With DFT (PBEsol), we obtain for Si substituting for Al in GaAl2BP4 (Amm2) (1 in 8) a substitution energy E_sub of 1.06 eV. With rVV10, we obtain for TiP2S6 (R3) a minimum optical phonon frequency ω_min at the Γ point (imaginary modes negative) of 108.9 cm⁻¹. With HSE06+D3(BJ), we obtain for a freestanding sheet of Ti2Sn3Se10 (C2/m) (1-layer) a calculated Eg of 0.00 eV. With r2SCAN meta-GGA, we obtain for zirconium replacing tantalum (ZrTa) in TaCu2 (P6/mmm) (1 out of 12) a lattice parameter a of 4.249 Å, a lattice constant c of 2.605 Å, an average distance from the impurity site to the 14 nearest atoms of 2.782 Å and a per-atom volume change ΔV/V0 of 0.839 %. Calculations on TiMnO4 (Cccm) with r2SCAN meta-GGA yield a lattice parameter a of 5.385 Å, a unit cell dimension b of 8.626 Å and a lattice constant c of 5.601 Å. Calculations on the (101) surface of RaZnPF (P4/nmm) (7.6 Å film) with SOGGA (remark: doubtful: it includes the strain energy of another functional's geometry) yield an E_surf of 0.58 J m⁻². With HSE06 hybrid DFT, we obtain for rhodium replacing germanium (RhGe) in GeS2 (I-42d) (1 out of 10) (remark: doubtful: it includes the strain energy of another functional's geometry) a substitution energy E_sub of 2.04 eV. With DFT (PBEsol), we obtain for barium replacing strontium (BaSr) in Sr2Ca2Au (C2/m) (1 out of 12) (remark: doubtful: the cells may differ in a second way, such as a distortion that only some of them made, so their differences needn't come from the stated change) a substitution energy E_sub of 0.06 eV. With r2SCAN meta-GGA, we obtain for the (100) face of W5Ag (Cmmm) (film thickness 9.1 Å) a work function φ of 4.93 eV. Calculations on chromium replacing vanadium (Cr(V)) in BaV2P2 (I4/mmm) (1 out of 10) with HSE06 hybrid DFT yield a substitution energy E_sub of 1.68 eV. Calculations on the (100) face of BaPdO3 (C2/m) (film thickness 9.7 Å) with MACE-MPA-0+D3(BJ) (machine-learned potential) yield an E_surf of 0.67 J m⁻². Calculations on neutral antisite potassium on the tin sublattice (KSn) (6-fold site) in ordered K0.5Na0.5SnCl3 (R3) (periodic cell with 30 atoms) with DFT (PBEsol) yield an average displacement of first-nearest-neighbor atoms away from the defect site of 0.184 Å and a maximum host-atom displacement Δr_max of 0.475 Å. Calculations on silver replacing indium (AgIn) (11-fold site) in Pd2In3 (P-3m1) (1 out of 27) with DFT (PBEsol) yield a density of states N(E) averaged over approximately EF ± 0.4 eV of 0.270 states/eV per atom. With MS1, we obtain for CuHg2BSe2S2 (P1) (remark: doubtful: it includes the strain energy of another functional's geometry) a CuHg2BS4–CuHg2BSe4 mixing energy (I-4 endmembers as reference) of 0.047 meV/atom. With r2SCAN meta-GGA, we obtain for ScAsSe (Pnma) an atomic volume of 19.8 Å³ per atom. Calculations on phosphorus replacing silicon (PSi) in Ni2SiO4 (Fd-3m) (1 out of 8) with HLE16 yield a net μ_spin per cell of 31 μ_B and a largest local magnetic moment (spin contribution) of 1.478 μ_B. Calculations on the (110) face of TaNb2Al (P4/mmm) (film thickness 9.5 Å) with optPBE-vdW yield a work function φ of 4.86 eV. Calculations on a sheet of Re2S3Se (P-1) (2 layers) with DFT-LDA yield an IP of 5.93 eV. Calculations on oxygen replacing nitrogen (ON) (site 7 of 7) in Y3Sc4N7 (I4mm) (doped with 14.3% oxygen) with HSE06 hybrid DFT yield a calculated E_LUMO − E_HOMO of 0.000 eV. With DFT (PBEsol), we obtain for Hf4Pd2AgAu5 (I4mm) an atomic volume of 17.5 Å³ per atom. Calculations on O substituting for S (next to 1 In, 1 Mg and 2 Sc) in MgScInS4 (Imma) (1 in 16) with DFT (PBEsol) yield a substitution energy E_sub of -1.47 eV. Calculations on Ni6Cu5Al (Immm) with SevenNet-0 (machine-learned potential) yield a minimum optical phonon frequency ω_min at the Γ point (imaginary modes negative) of 96.88 cm⁻¹. Calculations on the (001) surface of V2TiO5 (Cmcm) (9.7 Å film) with r2SCAN meta-GGA yield a conduction band minimum below the vacuum level of 3.54 eV. With r²SCAN+SOC, we obtain for a neutral yttrium-site vacancy (VY) (next to 3 As, 2 P and 1 S) in Y8As4P3S (R-3m) (periodic cell with 32 atoms) a density of states N(E) averaged over approximately EF ± 0.4 eV of 0.200 states/eV per atom. Calculations on the (010) face of Rb2WF4Cl2 (C2/m) (film thickness 6.2 Å) with r²SCAN+SOC yield an IP of 2.81 eV. Calculations on neutral antisite molybdenum on the zirconium sublattice (MoZr) (site 2 of 2) in Hf2Zr2MoC5 (R3m) (periodic cell with 30 atoms) with MS-B86bl yield a density of states N(E) averaged over approximately EF ± 0.4 eV of 0.272 states/eV per atom. Calculations on silicon replacing nitrogen (SiN) in InGaNAs (Pmc21) (1 out of 8) with PBEsol+D3(BJ) (remark: doubtful: the moment doesn't fit the electron count, so bands are partly filled on this k-mesh) yield a net μ_spin per cell of 0.799 μ_B and a largest local magnetic moment (spin contribution) of 0.092 μ_B. With BEEF-vdW, we obtain for Zr3Au2Zn4 (C2/m) (remark: doubtful: it includes the strain energy of another functional's geometry) a formation energy of -0.35 eV/atom. With MS-B86bl, we obtain for germanium replacing indium (GeIn) in Ag3In (C2/m) (1 out of 8) (remark: doubtful: it includes the strain energy of another functional's geometry) a substitution energy E_sub of 0.65 eV. Calculations on the (110) face of MgNbZn2 (P4/mmm) (film thickness 4.1 Å) with r2SCAN meta-GGA yield an E_surf of 1.34 J m⁻². Calculations on the (110) face of Sr3Au2Sn (P4/mmm) (film thickness 5.4 Å) with DFT (PBEsol) (remark: doubtful) yield a density of states N(E) averaged over approximately EF ± 0.2 eV of 0.590 states/eV per atom. With MS1, we obtain for the (100) face of InGaTe3 (C2) (film thickness 19.1 Å) (remark: doubtful: the cell's symmetry or starting geometry may have kept it from a lower structure) an IP of 5.30 eV.